First-principles data

1. Ca2AlGaO5 (P1): N12 (remark: doubtful: it includes the strain energy of another functional's geometry) alloy formation enthalpy from the Ima2 parent compounds Ca2Ga2O5 and Ca2Al2O5 2.034 meV atom⁻¹
2. Ca4AlGa3O10 (C2): N12 (remark: doubtful: it includes the strain energy of another functional's geometry) alloy formation enthalpy from the Ima2 parent compounds Ca2Ga2O5 and Ca2Al2O5 -5.202 meV atom⁻¹